ZnCa11Sb9 (space group Iba2, No. 45) was studied in r²SCAN+rVV10, where its Zn–Sb nearest-neighbor distance equals 2.76 Å, its shortest Sb–Sb distance equals 2.90 Å and its Ca–Sb nearest-neighbor distance equals 3.01 Å.
Within DFT (r2SCAN), Co3Ru (space group P63/mmc) is found to have a shortest Co–Co distance of 2.49 Å and a Co–Ru nearest-neighbor distance of 2.54 Å.